Task: estimate the r2SCAN+rVV10 result for Bi7 Mo1 S48 Sb24 [Cm, no. 8] (anion: S).
Answer: ΔE_hydrolysis (to H2S) 0.31 eV per H₂O

Task: estimate the r2SCAN+rVV10 result for AgZn3InS5 [P1] (anion: S).
Answer: ΔE_hydrolysis (to H2S) 0.07 eV per H₂O

Task: estimate the HSE06 result for rock-salt MgS [Fm-3m] (anion: S).
Answer: ΔE_hydrolysis (to H2S) -0.26 eV per H₂O

Task: estimate the r2SCAN result for Sc5S2 [C2/c] (anion: S).
Answer: ΔE_hydrolysis (to H2S) -2.81 eV per H₂O

Q: What does r2SCAN give for Zn4BeS5 (zinc beryllium sulfide) [I-4, no. 82] (anion: S)?
A: The ΔE_hydrolysis (to H2S) is -1.35 eV per H₂O.